| Crystal | Case | Method | Remark | Shortest Al–O bond [Å] | Length of the longest aluminum–oxygen bond [Å] | Interatomic distance of the Al-O bond (substrate to adsorbate) [Å] |
|---|---|---|---|---|---|---|
| clean α-Al2O3(0001) | surface Al atom (bonded to 3 O, and to O of the adsorbate; 0.3 Å above the adsorbate-free surface's top heavy atom) beside intact adsorbed acetylacetone (enol), areal coverage of 0.73 per square nanometer | r2SCAN+rVV10 | at best metastable, as a reacted form is lower | 1.71 | 1.73 | 1.92 |